We ran HSE on the Ge-N pair (Ge_Si–N_i) in silicon-I (net spin 0 μB at charge +1 and 1 μB at charge 0) (remark: from an extrapolated curve; such barriers missed their lab check, and real ones can be far lower) and found that its classical thermal barrier for hole capture from the 1D configuration-coordinate model, starting charge state 0 is 0.67 eV.
We ran HSE on a Ga-on-Ge substitution (GaGe) in rutile germanium dioxide (net spin 1 μB at charge 0 and 0 μB at charge -1) (remark: such barriers missed their lab check, and real ones can be far lower) and found that its classical thermal barrier for electron capture from the 1D configuration-coordinate model, starting charge state 0 is 0.87 eV.
When Ca on Ga's site next to interstitial H in β-Ga2O3 (C2/m) (on the Ga site with 6 O neighbours at a mean 2.00 Å, net spin 1 μB at charge +1 and 0 μB at charge 0) is calculated with HSE (remark: the host also self-traps holes; from an extrapolated curve; such barriers missed their lab check, and real ones can be far lower), the classical thermal barrier for hole capture from the 1D configuration-coordinate model, starting charge state 0 is 0.07 eV and the E_b (Marcus), hole capture, q = 0 is 0.09 eV.
When F on As's site in zinc-blende GaAs (F-43m) (net spin 0 μB at charge +2 and 1 μB at charge +1) is calculated with HISS (remark: one charge is never the lowest (negative U); such barriers missed their lab check, and real ones can be far lower), the classical thermal barrier for hole capture from the 1D configuration-coordinate model, starting charge state +1 is 0.07 eV and the E_b (Marcus), hole capture, q = +1 is 0.13 eV.